Calculations on an O atom (neighbours Ga at 1.85 Å (which has 4 O), Zn at 1.99 Å (4 O), In at 2.04 Å (5 O)) in low-density a-InGaZnO₄ model with ρ = 4.75 g·cm⁻³ (melt-quench model no. 6, without defects, 1 eV smearing, energy calibration from the experimental ZnO peak position) with r²SCAN with a full core hole (remark: such values missed their lab check; a learned potential made the glass) yield an O K-edge onset energy (σ = 0.25 Mb) of 531.83 eV, a spectral centroid Ec of the oxygen K-edge absorption in the range 528 to 548 eV of 538.53 eV, an oxygen K-edge absorption peak energy (1st of 4 peaks) of 535.0 eV, an energy of the 2nd of 4 peaks in the O K-edge XANES of 538.2 eV, an oxygen K-edge NEXAFS peak position (3rd peak out of 4) of 542.7 eV and an energy of the 4th of 4 peaks in the oxygen K-edge X-ray absorption spectrum of 545.5 eV.